First-principles data

## rhombohedral BaHf(BO$_3$)$_2$ [R$\bar{3}$c]
r2SCAN meta-GGA results
hole polaron level depth (ε$_{pol}$ − E$_{VBM}$): 2.05 eV
self-trapping energy of the hole polaron: 0.73 eV
STH level depth on oxygen: 2.05 eV

## monoclinic SrAl$_2$O$_4$ [P2$_1$/c]
r2SCAN meta-GGA results
hole polaron level depth (ε$_{pol}$ − E$_{VBM}$): 3.13 eV
self-trapping energy of the hole polaron: 1.301 eV

## defect chalcopyrite ZnGa$_2$S$_4$
r2SCAN meta-GGA results
hole polaron level depth (ε$_{pol}$ − E$_{VBM}$): 0.71 eV
self-trapping energy of the hole polaron: 0.099 eV

## orthorhombic Ca$_2$PbO$_4$ [Pbam]
r2SCAN+rVV10 results
hole polaron level depth (ε$_{pol}$ − E$_{VBM}$): 0.64 eV
self-trapping energy of the hole polaron: 0.19 eV

## monoclinic Bi$_2$(SO$_3$)$_3$ [P2$_1$/c]
r2SCAN meta-GGA results
hole polaron level depth (ε$_{pol}$ − E$_{VBM}$): 2.70 eV
self-trapping energy of the hole polaron: 1.17 eV

## YS2 [C2/m]
r2SCAN meta-GGA results
hole polaron level depth (ε$_{pol}$ − E$_{VBM}$): 0.68 eV
self-trapping energy of the hole polaron: 0.005 eV

## Sc2Ti2O7 [C2/m]
r2SCAN meta-GGA results
hole polaron level depth (ε$_{pol}$ − E$_{VBM}$): 1.92 eV
self-trapping energy of the hole polaron: 0.692 eV

## orthorhombic BaSnS$_3$ [Pnma]
r2SCAN meta-GGA results
hole polaron level depth (ε$_{pol}$ − E$_{VBM}$): 0.46 eV
self-trapping energy of the hole polaron: 0.058 eV

## monoclinic Ti$_3$SnO$_8$ [P2]
r2SCAN meta-GGA results
hole polaron level depth (ε$_{pol}$ − E$_{VBM}$): 1.72 eV
self-trapping energy of the hole polaron: 0.57 eV
STH level depth on oxygen: 1.72 eV

## rhombohedral Tl$_6$TeO$_6$ [R$\bar{3}$]
r2SCAN meta-GGA results
hole polaron level depth (ε$_{pol}$ − E$_{VBM}$): 0.96 eV
self-trapping energy of the hole polaron: 0.31 eV

## ilmenite-type KSbO$_3$
r2SCAN meta-GGA results
hole polaron level depth (ε$_{pol}$ − E$_{VBM}$): 2.86 eV
self-trapping energy of the hole polaron: 1.15 eV

## Ba3Sb2O6 [P-1]
r2SCAN meta-GGA results
hole polaron level depth (ε$_{pol}$ − E$_{VBM}$): 1.32 eV
self-trapping energy of the hole polaron: 0.62 eV